crystal; symmetry; system; method; normal strain εn across the shear plane at γ = 21% [%]; normal strain εn across the shear plane at γ = 24.5% [%]; normal strain εn across the shear plane at γ = 28% [%]; normal strain εn across the shear plane at γ = 31.5% [%]; normal strain εn across the shear plane at γ = 35% [%]; normal strain εn across the shear plane at γ = 38.5% [%]
cubic elemental silicon (Si); Fd-3m; (111)[11-2] shear loading, all other σij = 0; DFT (r2SCAN); 0.1; -0.1; -0.3; -0.7; -1.0; -1.5